{"compound": "W₁₆Sc₁₅SbN₄₈", "space_group": "No. 1", "system": "NM calculation", "method": "r2SCANh", "V/N [Å³/atom]": 12}